SnMn$_{2}$S$_{4}$ (space group Cmmm) (+1.5% [010]/[100] shear strain) was studied in DFT (PBEsol), where its N(E) within ~0.2 eV of E$_{F}$ equals 0.120 states/eV per atom, its highest spin moment of any atom equals 4.107 μB, its E$_{strain}$ equals 0.490 meV per atom and its shear stress σ$_{s}$ equals 0.556 GPa.

Within HSE06 hybrid DFT, In$_{3}$Pd$_{2}$ (space group P$\bar{3}$m1) (under uniaxial strain of -2% in the [11$\bar{2}$0] direction) is found to have a N(E) within ~0.2 eV of E$_{F}$ of 0.235 states/eV per atom and a uniaxial tensile stress (negative in compression) of -2.119 GPa.

beryllium (Be) (space group P6$_{3}$/mmc) (+1.8% [0001]/[11$\bar{2}$0] shear strain) was studied in SCAN+rVV10, where its N(E) within ~0.2 eV of E$_{F}$ equals 0.063 states/eV per atom, its direction-averaged ω$_{p}$ equals 5.818 eV, its bulk resistivity × MFP, directional mean equals 19.34 10⁻¹⁶ Ω m², its E$_{strain}$ equals 1.433 meV per atom and its shear stress σ$_{s}$ equals 3.243 GPa.

Within HISS, ZnZr$_{5}$ (space group P$\bar{6}$2m) (+1.5% [1$\bar{1}$00]/[11$\bar{2}$0] shear strain) is found to have a N(E) within ~0.2 eV of E$_{F}$ of 0.495 states/eV per atom, an E$_{strain}$ of 0.905 meV per atom and a shear stress σ$_{s}$ of 0.851 GPa.

Within MS-PBEl, NiCoSe2 (space group R-3m) is found to have a N(E) within ~0.2 eV of E$_{F}$ of 0.627 states/eV per atom, a mean Fermi velocity ⟨v$_{F}$⟩ of 2.209 10⁵ m/s, a spin polarisation in the vicinity of the Fermi level of -68.79 % and a highest spin moment of any atom of 0.822 μB.

Within vdW-DF-cx, zirconium triselenide (ZrSe$_{3}$) (space group P2$_{1}$/m) (biaxial ε$_{∥}$ = -3%, (001) plane) is found to have a N(E) within ~0.2 eV of E$_{F}$ of 0.120 states/eV per atom.

Within HSE06 hybrid DFT, cobalt monoboride (CoB) (space group P6$_{3}$/mmc) is found to have a N(E) within ~0.2 eV of E$_{F}$ of 0.115 states/eV per atom.

Within DFT (PBEsol), InNi$_{3}$C (space group Pm$\bar{3}$m) is found to have a N(E) within ~0.2 eV of E$_{F}$ of 0.440 states/eV per atom, a G$_{Hill}$ of 77.34 GPa, a Hill Young's modulus E$_{H}$ of 207.0 GPa, a C$_{11}$ of 359.9 GPa, a C$_{12}$ of 139.6 GPa and a C$_{44}$ of 60.86 GPa.

ZrAu (space group P4/mmm) (on the lattice of TiAu) was studied in HSE06 hybrid DFT, where its N(E) within ~0.2 eV of E$_{F}$ equals 0.659 states/eV per atom and its mean Fermi velocity ⟨v$_{F}$⟩ equals 7.510 10⁵ m/s.

Within MS2, Zn$_{2}$NbSi (space group P4/mmm) is found to have a N(E) within ~0.2 eV of E$_{F}$ of 0.488 states/eV per atom and a mean Fermi velocity ⟨v$_{F}$⟩ of 5.618 10⁵ m/s.

Within DFT-LDA, LaIr2Ga2 (space group I4/mmm) is found to have a N(E) within ~0.2 eV of E$_{F}$ of 0.459 states/eV per atom.

Within DFT (PBEsol), ZnCaGe$_{2}$ (space group R$\bar{3}$m) is found to have a N(E) within ~0.2 eV of E$_{F}$ of 0.483 states/eV per atom, a direction-averaged ω$_{p}$ of 5.473 eV, an intraband plasma frequency ω$_{p}$ (E ∥ ab) of 6.223 eV, an intraband plasma energy for polarisation parallel to the c axis of 3.524 eV, a bulk resistivity × MFP, directional mean of 12.37 10⁻¹⁶ Ω m² and a (ρλ)_ab of 9.799 10⁻¹⁶ Ω m².